Calculated properties

According to HSE06, N on Si's site near the interface of pseudomorphic Si0.75Ge0.25 on Si(001) (2.4 Å into the Si from interface 1, at a site bonded to 4 Si) (remark: one site in one model; this method missed its lab check) has a defect level above the Si0.75Ge0.25 VBM for a change of charge from 0 to -1 with atoms frozen in the initial-state geometry of 0.81 eV, a reorganisation energy released in charge state -1 after vertical charge transition from 0 of 0.19 eV, a defect level above the Si0.75Ge0.25 VBM for a change of charge from -1 to 0 with atoms frozen in the initial-state geometry of 0.34 eV, a reorganisation energy released in charge state 0 after vertical charge transition from -1 of 0.28 eV and a configuration coordinate displacement ΔQ for the 0/-1 transition of 2.2 amu^½ Å.

According to HSE06, a Si monovacancy in the vicinity of the Si0.75Ge0.25(110)/SiO2 interface with Si0.75Ge0.25 biaxially strained to the Si lattice parameter (8.7 Å from interface 1 on the Si0.75Ge0.25 side, site with 4 Si neighbors) (remark: one site in one model; one charge is only metastable; a nearby site is lower; a lower state of another sort isn't counted; not converged with the cell's size; this method missed its lab check) has a defect level above the Si0.75Ge0.25 VBM for a change of charge from +2 to +1 with atoms frozen in the initial-state geometry of -0.16 eV, a reorganisation energy released in charge state +1 after vertical charge transition from +2 of 0.19 eV, a defect level above the Si0.75Ge0.25 VBM for a change of charge from +1 to +2 with atoms frozen in the initial-state geometry of -0.51 eV, a reorganisation energy released in charge state +2 after vertical charge transition from +1 of 0.17 eV and a configuration coordinate displacement ΔQ for the +2/+1 transition of 5.5 amu^½ Å.